Pb2SnS3 [Amm2], -1% uniaxial strain along [001] | r2SCAN+rVV10 | d_max from Sn to its first coordination shell: 2.527 angstrom | mean transverse normal strain: 0.102 %